Simulation summary

Calculations on La$_\text{Hf}$ in polar orthorhombic HfO$_{2}$ (Pca2$_{1}$) (charge 0, spin 1/2, about C1 symmetry, nucleus: Hf with 7 O at 2.04 to 2.25 Å, 3.13 Å from the atom with the most spin) with DD-PBE0 on HSE06 geometries (remark: a lower, rearranged state exists; the electron may be partly the host's own; the isotropic part lacks core polarization) yield an isotropic component of the ¹⁷⁷Hf hyperfine tensor of -6.58 MHz and an axial part (A∥ − A$_{iso}$)/2 of the ¹⁷⁷Hf hyperfine tensor of -0.29 MHz.